Simulation summary

alpha-Al2O3, point defect Hg_Al, charge 0, spin 1/2, about C1 symmetry, nucleus: Al with 6 O at 1.84 to 1.97 Å, 1.89 Å from the atom with the most spin / r²SCAN on HSE06 geometries / ²⁷Al quadrupolar coupling constant -2.84 MHz / net spin within the atom's Voronoi cell -0.003 electrons
AlN, Hf_Al–Hf_Al pair, charge +1, spin 1/2, about Cs symmetry, nucleus: Al with 4 N at 1.88 to 1.90 Å, 5.34 Å from the atom with the most spin / DD-PBE0 on HSE06 geometries / ²⁷Al quadrupolar coupling constant 1.65 MHz / net spin within the atom's Voronoi cell 0.004 electrons